{"formula": "θ-Al2O3", "sg": "C2/m", "case": "Hf on Al's site next to interstitial H, charge +1, spin 1/2, on the Al site with 6 O at a mean 1.93 Å, about Cs symmetry, nucleus: O with 3 Al at 1.77 to 1.88 Å, 2.88 Å from the atom with the most spin", "xc": "HSE", "remark": "this charge is never the stable one", "¹⁷O A-tensor eigenvalue of smallest magnitude [MHz]": -47.4, "¹⁷O principal hyperfine coupling constant (middle by magnitude) [MHz]": -47.9, "largest-magnitude principal value of the ¹⁷O hyperfine tensor [MHz]": -65.7, "core-polarization contribution to the ¹⁷O isotropic hyperfine coupling constant [MHz]": 3.75}
{"formula": "amorphous oxide with a metal composition of In:Ga:Zn = 3:2:1", "case": "In atom (bonded to 7 O; to 6 O without the defect; 2.58 Å from the defect) at interstitial H (charge +1; as a hydroxyl; nearest metals Zn at 2.3 Å, Ga at 2.4 Å, In at 2.6 Å, Ga at 3.0 Å and In at 3.0 Å)", "xc": "r²SCAN", "remark": "not checked against measurements; a learned potential made the glass; without the cell's charged background, about 0.2 eV higher per unit of positive charge; with the core hole its sign may differ", "In 1s BE shift (initial state only) vs. mean In BE of the defect-free film [eV]": 0.52, "defect-induced initial-state shift in the In 1s binding energy of the same atom [eV]": 0.14}
{"formula": "amorphous oxide with a metal composition of In:Ga:Zn = 2:1:3", "case": "O atom (bonded to 2 In and 2 Zn; 2.84 Å from the defect) at an O vacancy holding one H (charge -1; as H on metal; the missing O was bonded to 1 Ga and 3 Zn; nearest metals Ga at 1.8 Å, Zn at 1.9 Å, Zn at 2.5 Å, Zn at 2.9 Å and Zn at 3.3 Å)", "xc": "LAK on r2SCAN geometries", "remark": "such values missed their lab check; a learned potential made the glass; it may ionize in a larger cell; metals trap two of the electrons, and in HSE06 such forms are almost never as stable as charge +1", "¹⁷O quadrupolar coupling constant C_Q [MHz]": -2.24}
{"formula": "SiO₂ (nitrided) on SiC (4H polytype, polar planes)", "case": "Si atom (bonded to 3 C at 1.97 to 2.01 Å; 3.0 Å from the defect's centre; 0.5 Å into the 4H-SiC from the interface at the Si face (0001) of 4H-SiC) at an O vacancy with added H (charge -1; 1.6 Å into the amorphous SiO2 from the interface at the Si face (0001) of 4H-SiC) in a stack", "xc": "r2SCAN ΔSCF on HSE06 geometries", "remark": "atoms' shifts narrowly missed their lab check; one small model of the interface; a lower structure may be missing; the frozen core made Si's shifts 12% too large in test molecules", "Si 2p binding energy shift with respect to the same atom without the defect [eV]": -2.65}
{"formula": "V_O–2H complex near the a-SiO₂/β-Ga₂O₃(2̄01) interface", "case": "1.0 Å from interface 1 on the β-Ga₂O₃ side", "xc": "TASK", "remark": "one site in one model; shallow levels aren't counted; the passivant doesn't stay bonded at the defect; includes a wider rearrangement of the stack; its depth differs with its charge", "lowest-formation-energy charge state, E_F at VBM of β-Ga₂O₃ [e]": 4, "equilibrium charge state for E_F at E_C of β-Ga₂O₃ [e]": 0.00}
{"formula": "H-covered Si(111)", "case": "reaction GeH3SiH3(g) + H* → GeH3* + SiH4(g) (exchange with a surface group; the molecule's Ge atom gives one of its own H atoms to the leaving group, and takes the surface's) at a surface Si atom, 1.15 nm² cell", "xc": "HSE06-D3(BJ)//r2SCAN+rVV10", "remark": "not checked against measurements", "energy barrier relative to the adsorbed reactants [eV]": 1.51, "ΔE‡ relative to separated reactants [eV]": 1.16, "reverse activation barrier E_a,r with respect to the adsorbed products [eV]": 1.82, "overall barrier for reaction and desorption, taken as the largest uphill energy difference from any earlier to any later state [eV]": 1.51}
{"formula": "MoF₅(ads) → MoF₄(ads) + F(ads) on Mo(110) at a C₂H₅ precoverage of 3.6 nm⁻²", "case": "surface cell area 1.12 nm²", "xc": "r2SCAN+rVV10//rev-vdW-DF2", "remark": "the same calculation in rev-vdW-DF2 missed its lab check on clean surfaces' barriers; it may split as it lands", "reaction barrier measured from the adsorbed reactant [eV]": 0.36}
{"formula": "surface reaction CH₃CHO* → CH₃CO* + H* over η2-CuAl(001) (Al/Cu termination, b < c < a setting)", "xc": "optB88-vdW//rev-vdW-DF2", "remark": "not checked against measurements", "reaction energy with each species adsorbed separately [eV]": 0.44}
{"formula": "ZrSiO4", "sg": "I41/amd", "case": "Al on Si's site next to a vacancy of O, charge +2, spin 1/2, about C1 symmetry, nucleus: Al with 4 O at 1.69 to 1.85 Å, part of the defect, 2.83 Å from the atom with the most spin", "xc": "HSE", "²⁷Al quadrupolar coupling constant [MHz]": -18.7, "EFG asymmetry parameter η": 0.53, "Voronoi spin population of the atom [electrons]": -0.001}
{"formula": "reaction Ru(cymene)(tmm)* → Ru(cymene)* + tmm* on Ru(0001) precovered with 7.5 CO per nm²", "case": "1.59 nm² cell, cymene: p-cymene, tmm: trimethylenemethane", "xc": "harmonic transition-state theory on RPBE//rev-vdW-DF2", "remark": "the path may rise further; only an estimate, as no saddle converged; may be too fast, as any rise to the separated fragments isn't counted; the reactant is unbound in this method, so this means little", "log10(k_f/s⁻¹) at 200 °C": -6.5, "log10(k_f/s⁻¹) at 300 °C": -3.2, "log10(k_f/s⁻¹) at 400 °C": -1.0}
{"formula": "hydroxylated In₂O₃ (bixbyite) (111), 3.4 bridging OH/nm^2", "case": "reaction O-InMe2* + OH → O-InMe(OH)* + Me (ligand's substitution by a radical; following O-H* + InMe3 → O-InMe2* + CH4; the grafted In is bonded to one O and one OH of the surface), 1.78 nm² surface cell", "xc": "rev-vdW-DF2//r2SCAN+rVV10", "remark": "not checked against measurements; the surface has already gained unpaired spins", "adsorption energy before reaction (negative if bound) [eV]": -1.48}
{"formula": "aqueous oxidation of the Si-H bond of Si(CH3)3-H (a cluster model of hydrogen-rich SiC or SiCO) by HO2⁻", "case": "1 M etchant, +3 explicit H2O, multi-step oxidation", "xc": "r2SCAN-D4/SMD//B3LYP-D4", "remark": "this method missed its lab check; the change with temperature is unreliable", "log10 of the per-bond transition state theory rate in s⁻¹ at 80 °C in 1 M etchant": -3.5}
{"formula": "a shorted capacitor of wurtzite Al0.86Sc0.14N (0001) between Ti(0001) electrodes", "case": "8 cation planes thick, ordered alloy with zigzag chains of the rarer cation, hcp Ti strained to fit the film, single domain", "xc": "r2SCAN+rVV10", "remark": "not checked against measurements; an interface reacted", "polarisation along the film normal at mid-thickness as a proportion of its bulk value [%]": 103}
{"formula": "wurtzite GaN", "sg": "P63mc", "case": "F on N's site next to Mn on Ga's site, net spin 4 μB at charge 0 and 5 μB at charge -1", "xc": "r²SCAN", "remark": "one charge is never the lowest (negative U); may be a broken-symmetry spin state; it has rearranged away from the named sites", "generalised configuration coordinate offset ΔQ between the 0 and -1 charge states [amu^½ Å]": 5.33, "ΔR_max between charge states 0 and -1 [Å]": 0.58}
{"formula": "MgO", "sg": "Fm-3m", "case": "Pt on Mg's site, net spin 1 μB at charge -1 and 0 μB at charge -2", "xc": "r2SCAN + one-dimensional multiphonon theory with HSE06 coupling", "remark": "one vibration describes it poorly; from an extrapolated curve; other routes probably dominate; such values missed their lab check badly, and real capture can be far faster", "hole trapping cross-section at 300 K, direct multiphonon mechanism, trap charge -2 before capture [cm²]": 1.4e-24}
{"formula": "otherwise clean AlN(10-10)", "case": "reaction GaCl3(g) + NH2* → NH(GaCl2)* + HCl(g) (exchange with a surface group; the two bonds swap partners) at a surface Al atom, a neighbouring N bears H, 1.23 nm² cell", "xc": "RPBE//r2SCAN+rVV10", "remark": "not checked against measurements; the reference surface relaxed to a lower form; the saddle covers only part of the step; the surface rearranged as it relaxed", "activation barrier relative to the adsorbed state [eV]": 2.13, "apparent activation energy (TS relative to the separated reactants) [eV]": -0.20, "energetic span of the reaction path, desorption included (largest rise from any state to a later one) [eV]": 2.39}
{"formula": "ferroelectric LiNbO₃", "sg": "R3c", "case": "indium incorporated on the niobium sublattice, best-case growth conditions for incorporation, μ_In = -2.98 eV and μ_Nb = -7.72 eV with the elemental standard states as zero", "xc": "r2SCAN with HSE06 band edges", "remark": "not checked against measurements", "E_form at the VBM (q = 0) [eV]": 3.66}
{"formula": "TiSi", "sg": "Pnma", "case": "Br bound to the Ti vacancy", "xc": "r²SCAN", "remark": "not checked against measurements; the lowest interstitial has a host atom off its site, which may take a high barrier to reach; in the undisturbed crystal it would dissolve less, bind to vacancies more strongly and perhaps move faster; the small cell strains the interstitial, raising its energy", "log10 of the vacancy concentration per host atom required to trap 50% of the Br at 100 °C": -63.4, "log10 of the vacancy concentration per host atom required to trap 50% of the Br at 400 °C": -35.2, "log10 of the vacancy concentration per host atom required to trap 50% of the Br at 800 °C": -22.1}
{"formula": "Ni3Si", "sg": "Pm-3m", "case": "Ir on Ni's site", "xc": "optB86b-vdW on r2SCAN geometries", "remark": "not checked against measurements", "dissolution energy of Ir with elemental bulk Ir and Ni as reference states [eV]": 0.44}
{"formula": "SiH3(NMe2) adsorbed on α-cristobalite SiO2(101) with 4.9 NH2 per nm²", "case": "intact molecule, surface coverage 0.61 nm^-2", "xc": "HSE06-D3//r2SCAN+rVV10", "remark": "not checked against measurements; the surface is metastable, as it has a lower form", "E_ads (negative for stable adsorption) [eV]": -0.58}
{"formula": "H-terminated Ge(111) surface, one H atop each top Ge atom, after Cl substitution of 2.4 H nm⁻²", "case": "1.25 nm² surface cell", "xc": "r2SCAN+rVV10", "number of broken back bonds per cell": 0}
{"formula": "monoclinic Ga₂O₃", "case": "arsenic incorporated on the oxygen sublattice, 4i lattice site bonded to 3 Ga, mean bond length 1.87 Å, best-case growth environment, elemental-referenced chemical potentials of 0 eV (As) and -2.88 eV (O)", "xc": "r2SCAN with HSE06 band edges", "remark": "an unsure finite-size correction; not checked against measurements", "E_form at the VBM (q = +7) [eV]": -7.49}
{"formula": "porous carbon-doped oxide (SiCOH) with a methyl-to-silicon ratio of 2:3 (Si₂₇C₁₈O₄₅H₅₄ supercell)", "case": "reaction Si-O + CH3OH → Si-OCH3 + H-O of one molecule with one Si-O bond, one representative site, d(Si–O) = 1.61 Å, ∠Si–O–Si = 143°, attacked Si bound to 4 O, leaving O to 2 Si", "xc": "PBE0-D3(BJ) on r2SCAN+rVV10 geometries", "remark": "the glass is a bond-switching model", "theoretical zone-center band gap of the bare supercell before adding the molecule [eV]": 7.70, "theoretical Γ-point band gap of the supercell in the pre-reaction complex [eV]": 7.10, "theoretical Γ-point band gap of the product supercell [eV]": 7.63}
{"formula": "gas-phase reaction RuOF₄ + CH₃CH(CH₃)OH → RuO(CH₃CH(CH₃)O)F₃ + HF", "xc": "PBE0-D3(BJ)//ωB97X-D3(BJ)", "remark": "the same calculation in ωB97M-V missed its lab check on activation energies", "activation enthalpy ΔH‡ at 298 K for the singlet pathway from isolated reactants [kJ mol⁻¹]": -17.0}
{"formula": "amorphous indium-zinc oxide (2:1 In:Zn)", "case": "Zn atom (bonded to 4 O; 2.02 Å from the defect) at an O vacancy (charge +2; the missing O was bonded to 1 In and 3 Zn; nearest metals Zn at 1.8 Å, Zn at 2.0 Å, In at 2.7 Å, Zn at 2.7 Å and In at 3.3 Å)", "xc": "r²SCAN", "remark": "not checked against measurements; a learned potential made the glass; without the cell's charged background, about 0.2 eV higher per unit of positive charge; with the core hole its sign may differ", "Zn 1s BE shift (initial state only) vs. mean Zn BE of the defect-free film [eV]": 0.42, "defect-induced initial-state shift in the Zn 1s binding energy of the same atom [eV]": 0.08}
{"formula": "protonolysis reaction B(CH₃)(OCH₃)₂(g) + CH₃OH(g) → B(OCH₃)₃(g) + CH₄(g)", "xc": "CCSD(T)//ωB97X-D3(BJ)", "remark": "the same calculation in ωB97M-V missed its lab check on activation energies", "activation enthalpy ΔH‡ at 298 K for the singlet pathway from isolated reactants [kJ mol⁻¹]": 141.7}
{"formula": "the gas-phase ligand exchange Zr(CH3)3Cl + Al(CH3)3 → Zr(CH3)4 + Al(CH3)2Cl", "xc": "ωB97M-V//ωB97X-D3(BJ)", "remark": "not checked against measurements", "reaction enthalpy ΔH_r (298 K) [kJ mol⁻¹]": 42.8, "ΔG of reaction at 100 °C and 1 bar [kJ mol⁻¹]": 38.5, "ΔG of reaction at 200 °C and 1 bar [kJ mol⁻¹]": 37.2, "ΔG of reaction at 300 °C and 1 bar [kJ mol⁻¹]": 35.8, "ΔG of reaction at 400 °C and 1 bar [kJ mol⁻¹]": 34.3}
{"formula": "amorphous indium-gallium oxide (1:1 In:Ga)", "case": "H atom (of a hydroxyl; nearest O at 0.997 and 1.74 Å; its O has Ga at 1.87 Å (which has 4 O), Ga at 1.94 Å (5 O)) at an O vacancy holding two H (charge +2; as one H on metal and a hydroxyl; the missing O was bonded to 3 Ga; nearest metals Ga at 1.9 Å, Ga at 2.0 Å, Ga at 2.4 Å, In at 3.3 Å and Ga at 3.3 Å)", "xc": "r²SCAN", "remark": "such values missed their lab check, which had only other elements; a learned potential made the glass", "²H quadrupole coupling constant C_Q [MHz]": 0.199, "EFG asymmetry parameter η": 0.08}
{"formula": "amorphous oxide with a metal composition of In:Ga:Zn = 2:1:1", "case": "Ga atom (bonded to 4 O; 2.97 Å from the defect) at interstitial H (charge -1; as a hydroxyl; nearest metals Ga at 2.4 Å, In at 2.5 Å, Ga at 2.7 Å, Zn at 2.7 Å and In at 2.7 Å)", "xc": "r²SCAN", "remark": "not checked against measurements; a learned potential made the glass; metals trap two of the electrons, and in HSE06 such forms are almost never as stable as charge +1; includes a lasting rearrangement of the glass; without the cell's charged background, about 0.2 eV higher per unit of positive charge; with the core hole its sign may differ", "Ga 1s BE shift (initial state only) vs. mean Ga BE of the defect-free film [eV]": 0.05, "defect-induced initial-state shift in the Ga 1s binding energy of the same atom [eV]": -0.07}
{"formula": "m-HfO₂", "case": "interstitial boron, under the most favourable growth conditions for the dopant, Δμ_B = -0.17 eV relative to the elemental phase", "xc": "r2SCAN with HSE06 band edges", "remark": "a lower state may be missing; not checked against measurements", "E_form at the VBM (q = -2) [eV]": 14.14}
{"formula": "polar o-ZrO₂ co-doped on the cation sublattice with Sr (3.12%) and Ta (6.25%)", "case": "no applied stress, one quasirandom Zr₂₉Ta₂SrO₆₄ supercell, single-domain homogeneous reversal by way of the T phase (P4_2/nmc)", "xc": "r2SCAN+rVV10", "remark": "not checked against measurements", "transition-state energy for polarization switching, relative to the initial polar state [meV per formula unit]": 40.6, "E_reversed − E_initial (dopants fixed in place) [meV per formula unit]": -5.0, "half the switched polarization along c [μC/cm2]": 53.5}
{"formula": "gas-phase dissociative electron attachment e⁻ + PH2(hmds) → PH(hmds)⁻ + H", "case": "hmds: bis(trimethylsilyl)amido", "xc": "B2GP-PLYP-D3(BJ)//ωB97X-D3(BJ)", "remark": "not checked against measurements", "thermochemical onset at 0 K [eV]": 2.01}